With r2SCAN+rVV10, we obtain for a wurtzite AlN(0001) thin film sandwiched between NiAl(110) electrodes under short-circuit conditions (8 cation planes thick, CsCl-type NiAl strained to fit the film, abrupt single-domain model, polarized from bottom to top, with one N moved from the film's outermost layer into the electrode at the bottom interface, one per 42 Å², neutral cell, planes counted from the interface that the polarization points away from) (remark: not checked against measurements; the electrode is strained by up to 6.0%; an electrode reconstructed) a shift of the local bands in cation layer 7 caused by the defect, measured from the Fermi energy of 0.04 eV and a shift of the local bands in cation layer 8 caused by the defect, measured from the Fermi energy of 0.02 eV.
Calculations on a short-circuited Pt(111)/wurtzite Al<sub>0.67</sub>Sc<sub>0.33</sub>N(0001)/Pt(111) capacitor (8 cation planes thick, ordered alloy with zigzag chains of the rarer cation, fcc Pt strained to fit the film, abrupt single-domain model, polarized from bottom to top, with one added N atom in the layer of cation plane 2 from the bottom, one per 55 Å², neutral cell, planes counted from the interface that the polarization points away from) with r2SCAN+rVV10 (remark: not checked against measurements) yield a shift of the local bands in cation layer 7 caused by the defect, measured from the Fermi energy of 0.03 eV and a shift of the local bands in cation layer 8 caused by the defect, measured from the Fermi energy of 0.01 eV.